DFT results

WC predicts that C3GeSi3Sn in P3m1 (-1% strain applied along the [0001] axis) has a near-Fermi-level density of states (DOS, window half-width ≈ 0.4 eV) of 0.119 states/eV per atom.
rev-vdW-DF2 gives S6Sn5Te4 in P3m1 a near-Fermi-level density of states (DOS, window half-width ≈ 0.4 eV) of 0.415 states/eV per atom.
r2SCAN+SOC gives Sr2Ni2SnSi3 in Cm (+1.5% uniaxial strain along [100]) a near-Fermi-level density of states (DOS, window half-width ≈ 0.4 eV) of 0.427 states/eV per atom.
optB88-vdW gives NbS8Ta2Ti in P2/m a near-Fermi-level density of states (DOS, window half-width ≈ 0.4 eV) of 0.496 states/eV per atom.
r2SCAN+rVV10 gives Te8TiWZr2 in C2/m ((100)-plane biaxial strain: -3%) a near-Fermi-level density of states (DOS, window half-width ≈ 0.4 eV) of 0.509 states/eV per atom, a ΔE vs. the undeformed cell of 16.79 meV per atom and a mean in-plane stress σ∥ (positive = tensile) of -3.199 GPa.
HSE06 predicts that Ru4IrNiAl6 in P4mm has a near-Fermi-level density of states (DOS, window half-width ≈ 0.4 eV) of 0.380 states/eV per atom.
PBEsol predicts that Co3FeTi12 in C2/m ((001)-plane biaxial strain: -2%) has a near-Fermi-level density of states (DOS, window half-width ≈ 0.4 eV) of 1.176 states/eV per atom, a ΔE vs. the undeformed cell of 9.212 meV per atom and a mean in-plane stress σ∥ (positive = tensile) of -4.784 GPa.
optB88-vdW predicts that NbW3S7Se in P3m1 (at 2 GPa) has a near-Fermi-level density of states (DOS, window half-width ≈ 0.4 eV) of 0.217 states/eV per atom.
optB86b-vdW gives Ga4HgInSe8 in P-42m a near-Fermi-level density of states (DOS, window half-width ≈ 0.4 eV) of 0.287 states/eV per atom.
r2SCAN predicts that Fe12GaGe3 in Imm2 (no spin) has a near-Fermi-level density of states (DOS, window half-width ≈ 0.4 eV) of 1.913 states/eV per atom.
rev-vdW-DF2 gives GePZr3 in P-1 a near-Fermi-level density of states (DOS, window half-width ≈ 0.4 eV) of 0.580 states/eV per atom.
r2SCAN predicts that AsCo2MgP in Cm has a near-Fermi-level density of states (DOS, window half-width ≈ 0.4 eV) of 0.518 states/eV per atom.
PBEsol gives Co2Pd2Pt3 in C2/m (opposite spins on successive (010) layers) a near-Fermi-level density of states (DOS, window half-width ≈ 0.4 eV) of 1.586 states/eV per atom and a maximum spin magnetic moment on a single atom of 1.818 μB.
PBEsol gives Ga3N7PSc5 in P3m1 (constrained to the Ga3Al5N7P lattice) a near-Fermi-level density of states (DOS, window half-width ≈ 0.4 eV) of 0.245 states/eV per atom.
BEEF-vdW predicts that CdCu2SnTe4 in Aem2 has a near-Fermi-level density of states (DOS, window half-width ≈ 0.4 eV) of 0.395 states/eV per atom.
HSE03+SOC predicts that AlGaOSc6 in P4_2/mmc has a near-Fermi-level density of states (DOS, window half-width ≈ 0.4 eV) of 0.866 states/eV per atom.
r2SCAN+rVV10 gives AsPd2 in Cmc2_1 ((001)-plane biaxial strain: -2.4%) a near-Fermi-level density of states (DOS, window half-width ≈ 0.4 eV) of 0.358 states/eV per atom.
HSE06 gives Bi2P2Ti3Zr in P-6m2 (pressurized to 2.5 GPa) a near-Fermi-level density of states (DOS, window half-width ≈ 0.4 eV) of 0.347 states/eV per atom.
mTASK gives C2Mo2N4Nb3V in Cm a near-Fermi-level density of states (DOS, window half-width ≈ 0.4 eV) of 0.361 states/eV per atom.
BLYP predicts that BGaZr4 in P4/mcc has a near-Fermi-level density of states (DOS, window half-width ≈ 0.4 eV) of 1.093 states/eV per atom.
LDA gives Al7As8In in P-3m1 a near-Fermi-level density of states (DOS, window half-width ≈ 0.4 eV) of 0.274 states/eV per atom.
optPBE-vdW gives Al3Bi8Ga5 in Amm2 (constrained to the Ga5Al3Sb8 lattice) a near-Fermi-level density of states (DOS, window half-width ≈ 0.4 eV) of 0.062 states/eV per atom.
WC gives Cu9GeHg2 in P4/mmm a near-Fermi-level density of states (DOS, window half-width ≈ 0.4 eV) of 0.264 states/eV per atom.
PBEsol+SOC gives HfCo2Ga in P42/mmc a near-Fermi-level density of states (DOS, window half-width ≈ 0.4 eV) of 0.710 states/eV per atom, a maximum spin magnetic moment on a single atom of 0.400 μB, a highest atom-resolved orbital moment mL in absolute value of 0.019 μB and an energy relative to the ordered Fm-3m structure of 130.2 meV per atom.
MS1 predicts that Sn4Ti6Zr in R-3m has a near-Fermi-level density of states (DOS, window half-width ≈ 0.4 eV) of 0.989 states/eV per atom.
LDA predicts that Al6NiRhW4 in P-3m1 has a near-Fermi-level density of states (DOS, window half-width ≈ 0.4 eV) of 0.384 states/eV per atom.
PBEsol gives Nb2MoAl in P42/mmc a near-Fermi-level density of states (DOS, window half-width ≈ 0.4 eV) of 0.776 states/eV per atom and an energy relative to the ordered Fm-3m structure of -46.89 meV per atom.
r2SCAN+rVV10 predicts that C7Ge9 in P3m1 has a near-Fermi-level density of states (DOS, window half-width ≈ 0.4 eV) of 0.227 states/eV per atom.
PBEsol gives Au2BiIn3Pd10 in Pmmm a near-Fermi-level density of states (DOS, window half-width ≈ 0.4 eV) of 0.337 states/eV per atom.
r2SCAN gives Al6Co3Ir3Ta4 in Fmm2 (Fmm2 ordering, 50% unlike pairs) a near-Fermi-level density of states (DOS, window half-width ≈ 0.4 eV) of 0.613 states/eV per atom, a spin polarization near EF of -12.41 %, a maximum spin magnetic moment on a single atom of 1.654 μB and a relative energy taking the Fmm2 atomic ordering with 75% unlike-species pairs as zero of -4.170 meV per atom.
N12 gives NpSi2 in C2/c (+2% biaxial strain in the (010) plane) a near-Fermi-level density of states (DOS, window half-width ≈ 0.4 eV) of 1.669 states/eV per atom and a maximum spin magnetic moment on a single atom of 3.523 μB.
r2SCAN gives Se3W in C2/m a near-Fermi-level density of states (DOS, window half-width ≈ 0.4 eV) of 0.522 states/eV per atom.